Computed values

- cubic NiSi2 (space group Fm-3m, #225), random distribution of B on the Si sublattice, 12.1 per 100 lattice sites, or 18% of the Si sites: DFT (PBEsol) g(EF), electronic density of states per atom at the Fermi level 0.22 states/(eV atom)
- Si–N bond-breaking reaction between HF and Si(NHSiH3)2(NH2)-NH2 (silicon nitride in the cluster approximation) under aqueous conditions, 3 further explicit waters, etchant at 1 mol/L, an alternative to the lowest path found, associative path: PBE0-D3(BJ)/SMD//B3LYP-D4 (remark: this method missed its lab check; ωB97M-V's Si-N barriers are far below those from measured etch rates) Gibbs free energy barrier at 25 °C (largest rise from the reactants or any preceding minimum) 26.7 kJ mol⁻¹
- aqueous half-reaction [Ir(NH3)(H2O)5]⁴⁺ + e⁻ ⇌ [Ir(NH3)(H2O)5]³⁺: ωB97M-V/SMD//B3LYP-D4 with no outer waters and a literature proton hydration energy (remark: this method missed its lab check; the method's mean absolute error on like measurements is 0.49 V) standard-state reduction potential referenced to SHE 3.31 V
- amorphous SiO2 with a surface OH density of 4.1 nm⁻², band of the bend of OH bonded to Si (mixed with the antisymmetric Si-O stretch of OH bonded to Si; the 3rd highest in wavenumber of 4 such; one mode per cell) at the reacting site before the step O-H* + HfCl4 → O-HfCl3* + HCl, 1.5 nm² cell: DFT (PBEsol) (remark: not checked against measurements; one small patch, and a learned potential made the glass) infrared intensity per cell for polarization perpendicular to the surface 31 km/mol
- the gas-phase dissociative ionization e⁻ + InH2F → InH2 + F⁺ + 2 e⁻: PBE0-D3(BJ)//ωB97X-D3(BJ) (remark: not checked against measurements) thermochemical threshold at 0 K 22.36 eV
- cubic GaAs (space group F-43m, #216), interstitial copper at the 30° Shockley partial with an arsenic core, Burgers vector 1/6⟨112⟩, line along ⟨110⟩, glide plane (111), core structure: glide set, with its core atoms paired along the line, one defect per 16.0 Å of line: r2SCAN meta-GGA (remark: this method missed its lab check in Si; includes the potential of a charged line, which depends on the cell) binding energy to the dislocation (positive = attractive) for a mid-gap Fermi level, charge state -1 at the core and +1 in the bulk 1.32 eV
- perovskite GdScO3, (001) film at -2% biaxial strain, space group P21/m, pseudocubic axes a ≤ b, single domain at 0 K and fixed strain: DFT-LDA (remark: not checked against measurements) out-of-plane differential permittivity averaged over fields from −1 to +1 MV/cm 26.7, P_ind normal to the film (E = 1 MV/cm) 2.28 μC cm⁻², out-of-plane energy storage density at 1 MV/cm 1.13 J/cm³
- the aqueous cleavage of the Si-N bond of Si(NH2)2F-NHSiH3 (a cluster model of silicon nitride) by water (helped by F⁻), 3 further explicit waters, etchant at 1 mol/L, associative path: r²SCAN-D4/SMD//B3LYP-D4 (remark: this method missed its lab check; the change with temperature is unreliable; probably overstates the barrier, as another protonated group would leave first; ωB97M-V's Si-N barriers are far below those from measured etch rates) log10 of the pseudo-first-order Eyring rate constant per bond in s⁻¹ at 80 °C and 1 mol/L etchant 2.6
- Ti(NH3)I4(ads) → Ti(NH2)I4(ads) + H(ads) on TiN(100) with mixed N/Ti termination: r²SCAN+rVV10//rev-vdW-DF2 (remark: this method puts whole depositions too far uphill) energy change of the surface reaction, each species adsorbed on its own 0.80 eV
- reaction Cu(acac)2* → Cu(acac)* + acac* on Al-terminated θ-CuAl2(001) precovered with 1.6 CH3CH(CH2)CH3 per nm², 1.83 nm² cell, acac: acetylacetonate: harmonic transition-state theory on rev-vdW-DF2 (remark: this method missed its lab check on clean surfaces' barriers; a bond is so stretched that an adsorbate may be little more than its pieces; the layer rearranges into a lower form than its reference; a pose with a barely broken bond is lower; an adsorbed state may be short-lived; it may split as it lands; the surface itself rearranges; counts from the reactant's rearranged layer; no saddle, as the path falls straight to the products; may be too fast, as any rise to the separated fragments isn't counted) log10(k1/s⁻¹), forward step, T = 200 °C 12.9, log10(k1/s⁻¹), forward step, T = 300 °C 12.9, log10(k1/s⁻¹), forward step, T = 400 °C 12.8
- cubic AuAl2 (space group Fm-3m, #225), N_i migration: r2SCAN meta-GGA (remark: not checked against measurements) 3D migration energy barrier Em without zero-point correction 0.41 eV, migration energy for three-dimensional diffusion including zero-point energy 0.39 eV
- single gas-phase pair of neutral Al and Br atoms, lowest electronic state found, spin-unrestricted: scalar-relativistic r²SCAN net number of unpaired electrons at 0.7 Å 0.00, net number of unpaired electrons at 0.8 Å 0.00, net number of unpaired electrons at 0.9 Å 0.00, net number of unpaired electrons at 1 Å 0.00, net number of unpaired electrons at 1.1 Å 0.00, net number of unpaired electrons at 1.2 Å 0.00
- titanium-doped HfO2 in the polar Pca2_1 phase, Ti on 3.12% of cation sites, stress-free, one quasi-random Hf31TiO64 cell: r2SCAN meta-GGA (remark: not checked against measurements) average high-frequency dielectric constant ε∞ 4.77
- gas-phase dissociation BH2Et → BH2 + C2H5: r²SCAN-D4//ωB97X-D3(BJ) (remark: not checked against measurements) bond cleavage energy at 0 K 4.02 eV
- dissociative electron ionisation of an isolated CoFCl molecule giving neutral CoCl, F⁺ and 2 outgoing electrons: PBE0-D3(BJ)//ωB97X-D3(BJ) (remark: not checked against measurements) thermochemical threshold at 0 K 22.45 eV
- a-WO3 with 4.1 OH/nm² (W native oxide model), reaction O-H* + HfCl4 → O-HfCl3* + HCl, 1.46 nm² cell, gas at 10 Pa: transition-state theory on HSE06-D3(BJ)//r²SCAN+rVV10 (remark: r2SCAN+rVV10 missed its lab check on sticking probabilities; one patch of a glass that a learned potential made) kB T² d ln k/dT for the reaction from the adsorbed state at 250 °C 0.41 eV, lg(k/s⁻¹) for the reaction starting from the adsorbed state, 250 °C 8.7, log kb (base 10, backward reaction, s⁻¹) at 250 °C 10.7, log10 of the reactive sticking probability at 250 °C 0.0
- the gas-phase dissociative ionization e⁻ + GaH2(OSiMe3) → GaH(OSiMe3)⁺ (rearranged) + H + 2 e⁻: r²SCAN-D4//ωB97X-D3(BJ) (remark: not checked against measurements) thermochemical threshold at 0 K 10.04 eV
- orthorhombic (Pca2_1) Hf0.5Zr0.5O2(001) ferroelectric capacitor with Zr-terminated ZrN(111) electrodes at zero bias, 8 cation planes thick, ordered alloy, rock-salt ZrN strained to fit the film, abrupt single-domain model, polarization counted from cubic fluorite, at the interface that the polarization points toward: r²SCAN+rVV10 (remark: not checked against measurements; the electrode is strained by up to 6.7%; the film reconstructed here) areal density of O(film)–Zr(electrode) contacts 22.7 per nm², d_min(O_film–Zr_electrode) 2.19 Å, average O–Zr contact length (O in the film, Zr in the electrode) 2.30 Å, areal number density of zirconium–zirconium contacts between film and electrode 12.6 per nm², min. Zr–Zr contact length, film to electrode 3.01 Å, mean contact length d_mean between the film's zirconium and the electrode's zirconium 3.30 Å
- the gas-phase dissociative ionization e⁻ + AlMe3(thf) → AlMe2(thf)⁺ + CH3 + 2 e⁻, thf: tetrahydrofuran: PBE0-D3(BJ)//ωB97X-D3(BJ) (remark: not checked against measurements) thermochemical threshold at 0 K 8.06 eV
- CH3NH(a) → CH2NH(a) + H(a) on the Ni(111) facet: r²SCAN+rVV10//rev-vdW-DF2 (remark: the same calculation in rev-vdW-DF2 missed its lab check) intrinsic activation energy of the surface step, from the adsorbed reactant 0.71 eV
- gas-phase reaction Ta(nBu)Cl4 → TaCl4 + nBu: a collision-limit estimate on PBE0-D3(BJ) (remark: not checked against measurements) maximum possible log10 k∞ at 200 °C, k∞ in s⁻¹ -3.0, maximum possible log10 k∞ at 300 °C, k∞ in s⁻¹ 1.1, maximum possible log10 k∞ at 400 °C, k∞ in s⁻¹ 3.9
- aq. reaction producing GeF3(GeH3) + H2 from HF + GeHF2(GeH3), undissociated molecules at 1 mol/L in pure water, no explicit solvent: LC-ωPBE-D3(BJ)/SMD//B3LYP-D4 (remark: checked against only a few measurements; the continuum hydrates HF too weakly) Gibbs free energy change for the reaction at 25 °C -41.8 kJ mol⁻¹
- the gas-phase reaction BiH2(OtBu) → BiH2 + OtBu: a collision-limit estimate on PBE0-D3(BJ) (remark: not checked against measurements) maximum possible log10 k∞ at 200 °C, k∞ in s⁻¹ -5.7, maximum possible log10 k∞ at 300 °C, k∞ in s⁻¹ -1.5, maximum possible log10 k∞ at 400 °C, k∞ in s⁻¹ 1.4
- aqueous cleavage of the Si-O bond of Si(OH)2-O in the ring Si(OH)2O(SiH2O)3 (a cluster model of SiO2) by water (helped by H3PO4), 3 further explicit waters, etchant at 1 mol/L, associative path: ωB97M-V/C-PCM//B3LYP-D4 (remark: this method missed its lab check) Gibbs free energy barrier at 25 °C (largest rise from the reactants or any preceding minimum) 105.3 kJ mol⁻¹, log10 of the pseudo-first-order Eyring rate constant per bond in s⁻¹ at 25 °C and 1 mol/L etchant -5.7
- HCl-modified H:Si0.5Ge0.5(100)-(2×1) (3.3 added HCl/nm², originally one H per dimer atom), recoil ejection of GeH2 from the surface, kick along the outward normal to the group GeH2 as a whole, which has 2 Ge-Ge bonds to the surface and whose Ge lies 3.37 Å below the highest atom, 1.22 nm² cell at 0 K: PBEsol on r²SCAN geometries (remark: not checked against measurements) energy required to fully detach neutral GeH2 without re-optimisation of either fragment 4.23 eV
- asymmetric 85° (1 -1 0 1)/(-5 6 -1 -7) grain boundary in hcp Ru: LAK + Landauer transport (remark: the same calculation in r2SCAN missed its lab check) AR 0.640 fΩ m², mean electron reflection probability for incidence from the (1 -1 0 1) grain 50.9 %, mean electron reflection probability for incidence from the (-5 6 -1 -7) grain 51.9 %, G/A (Landauer) 0.8031 ×10¹⁵ S/m²
- a-In–Ga–Zn–O with cation ratio In:Ga:Zn = 4:2:3, O atom (bonded to 2 In, 1 Ga and 1 Zn; 3.99 Å from the defect) at interstitial H (charge +1; as a hydroxyl; nearest metals Zn at 2.5 Å, In at 2.6 Å, Ga at 2.6 Å, In at 3.3 Å and Ga at 3.4 Å): r2SCAN meta-GGA (remark: such values missed their lab check; a learned potential made the glass; includes a lasting rearrangement of the glass) ¹⁷O quadrupole coupling C_Q (eQV_zz/h) 2.79 MHz, electric-field-gradient (EFG) asymmetry η 0.72
- reaction CH3C(C)C(CH)CH3* → CH3C(C)C(C)CH3* + H* on Ru/Si-terminated CsCl-type RuSi(110): harmonic transition-state theory on RPBE//rev-vdW-DF2 log10(k1/s⁻¹), forward step, T = 200 °C 9.8, log10(k1/s⁻¹), forward step, T = 300 °C 10.4, log10(k1/s⁻¹), forward step, T = 400 °C 10.9, log10 of the reverse reaction rate per site in s⁻¹ at unit coverages and 300 °C 9.5
- elementary step SiCl3I* + * → SiCl3* + I* on tetragonal WSi2(112) with Si termination: RPBE//rev-vdW-DF2 (remark: not checked against measurements) energy change of the surface reaction, each species adsorbed on its own -1.60 eV
- amorphous InZnO_x with In/Zn = 1/2 (atomic ratio): DD-PBE0 (remark: a learned potential made the glass; larger cells give narrower gaps) computed bandgap with tail states included 2.72 eV
- SiH3 adsorbed on the (0001) face of β-Si3N4 carrying 6.0 × 10¹⁴ cm⁻² NH2 and 6.0 × 10¹⁴ cm⁻² NH, coverage 0.67 per nm², intact: RPBE-D3//r²SCAN+rVV10 (remark: not checked against measurements) electronic adsorption energy ΔE_ads, exothermic negative -0.28 eV
- ZnCl adsorbed on Rh(111) precovered with 11.9 Zn per nm², 1.01 nm² cell: optB88-vdW//rev-vdW-DF2 (remark: the same calculation in rev-vdW-DF2 missed its lab check on clean surfaces; the surface itself rearranges) formation energy with Zn(s), HCl(g) and H2(g) as reference states -2.51 eV, shift in adsorption energy vs. the clean surface (positive if weaker) -0.77 eV